Computed values

Fm-3m Cu(100) on P42/nmc HfO2(001) by r²SCAN+rVV10 → shortest distance across 1.98 Å, interface dipole 0.29 eV
TiGe2 contact on In2AsP(001) by r²SCAN with HSE06 band edges (remark: this method failed a lab check: a barrier's change between two contacts on one III–V crystal; this method failed a lab check: a barrier's change between two nitrides or other such compounds on Si or Ge) → electron barrier 0.00 eV, hole barrier 0.75 eV